Computed values

titanium adatom on copper (110) by r2SCAN+rVV10 (remark: this method missed its lab check on metal adatoms; the adatom is metastable, as it's lower once it enters or rearranges the surface) → adsorption energy from the free atom (negative if bound) -3.981 eV